First-principles data

When KTaO3 (Pm-3m) is calculated with PBEsol (remark: doubtful), the direction-averaged hole mass m_h (harmonic mean) is 1.432 m_e.
We ran PBEsol on Sr3ZrSn2O9 (Cmmm) and found that its CBM effective mass is 0.31 m_e.
We ran WC on W3Mo (Cmmm) (remark: doubtful: it includes the strain energy of another functional's geometry) and found that its enthalpy of formation is 0.00 eV atom⁻¹.
When WVO4 (P-6m2) is calculated with PBE+D3(BJ), the ρ is 7.500 g/cm^3, the average distance from each atom to its closest neighbor is 2.002 angstrom, the a is 2.793 angstrom, the lattice constant c is 9.791 angstrom and the mean bond length between the V site and its 6 nearest neighbours is 1.967 angstrom.
We ran PBE+U on Mn5AgF12 (Cmmm) and found that its largest on-site spin moment is 4.680 μB.
When Sr3HfTi2O9 (P-3m1) ((0001) biaxial strain, ε = -3%) is calculated with PBEsol, the cell volume per atom is 12.0 Å^3/atom.
We ran PBEsol on LaNbO4 (P21) and found that its enthalpy of formation is -3.18 eV atom⁻¹.
When Cr2AlAs (P21) is calculated with PBE, the net magnetic moment μ is 0.24 μ_B/atom.